Calculated properties

| compound | space group | system | functional | remark | sole stable charge state [e] |
|---|---|---|---|---|---|
| ordered Ge0.25Si0.75 | P-4m2 | substitutional Mo impurity at the Ge site (Mo_Ge), an ordered alloy | HSE06 | this method missed its lab check | 0.00 |
| ordered ZnSe0.25S0.75 | P-43m | substitutional Te impurity at the Se site (Te_Se), an ordered alloy | r²SCAN with HSE06 band edges | - | 0.00 |
| anatase TiO2 | I41/amd | substitutional Pb impurity at the Ti site (Pb_Ti) | r²SCAN with HSE06 band edges | a further charge may be stable | 0.00 |
| InAl3P4 | P-43m | Ce on Al's site, an ordered alloy | HSE06 | not checked against measurements | 0.00 |
| rock-salt PbSe | Fm-3m | Pt interstitial (Pt_i) | HSE06 | a lower state may be missing; this method missed its lab check | 0.00 |
| ordered Ga0.875Al0.125As | F-43m | substitutional In impurity at the Ga site (In_Ga), an ordered alloy, on the 24g site with 4 As neighbours at a mean 2.46 Å | DD-RSH-CAM | - | 0.00 |
| ordered GeSe0.25S0.75 | P-1 | substitutional Sn impurity at the Ge site (Sn_Ge), an ordered alloy, on the 2i site with 3 S neighbours at a mean 2.44 Å | HSE06 | - | 0.00 |